Simulation summary

Compound, Space group, Case, Functional, Average volume per atom [Å^3/atom]
orthorhombic Ti₂NbVSi₄ (titanium niobium vanadium silicide), #47, +1.5% biaxial strain in the (001) plane, DFT-PBE, 14.8
orthorhombic PbAu₄GeP₄, #38, +1.5% biaxial strain in the (010) plane, DFT-PBE, 21.3
Ni4AgCuSn2, R-3m, +1.5% biaxial strain in the (10-10) plane, DFT-PBE, 14.3
tetragonal cadmium ferrite, #141, +2% biaxial strain in the (001) plane, MACE-MPA-0 (machine-learned potential), 12.6